Simulation summary

- HfTa$_{3}$Nb$_{4}$ (No. 141): PBEsol ΔE$_{f}$ 0.03 eV per atom
- ZrPd$_{2}$NiGe$_{2}$ (No. 115): r2SCAN ΔE$_{f}$ -0.31 eV per atom
- Ti$_{6}$NiBi$_{2}$ (No. 189): r2SCAN ΔE$_{f}$ -0.26 eV per atom
- Ba2HfSe4 (I4/mmm): r2SCAN ΔE$_{f}$ -2.04 eV per atom